| crystal | system | functional | remark | result |
|---|---|---|---|---|
| an O vacancy near the interface of amorphous Al2O3 on amorphous InGaZnO4 | 0.7 Å into the amorphous InGaZnO4 from interface 2, at a site bonded to 1 Al + 1 Ga + 1 In | HSE06 | one site in one model | total spin magnetic moment (q = +2) 0.00 μ_B; min. Ga-In distance across vacancy (charge state +2) 3.46 Å |
| Si dangling bond (backed by three Si) near the interface of SiO2 on Si(001) under 1.5% biaxial compression | 0.9 Å into the Si from interface 2 | HSE06 | one site in one model | total spin magnetic moment (q = 0) 1 μ_B; Si–Si bond length, the shortest bond of the Si atom, in charge state 0 2.327 Å; q_IAO(Si), charge state 0 -0.01 e; largest Hirshfeld atomic magnetic moment, on Si, in charge state 0 0.56 μ_B |